Computed values

Calculations on yttrium sesquioxide in #167 with r²SCAN yield a maximum polar-mode LO frequency ωLO of 624 1/cm.
Calculations on Bi₂CuO₁₂Se₄ in #14 with r²SCAN and HSE06 yield a maximum polar-mode LO frequency ωLO of 833 1/cm.
With r²SCAN, we obtain for AgO₈P₃ in #12 (remark: has imaginary modes) a maximum polar-mode LO frequency ωLO of 1310 1/cm.
With r²SCAN and r²SCAN+rVV10, we obtain for AlGaSSe in #156 a maximum polar-mode LO frequency ωLO of 445 1/cm.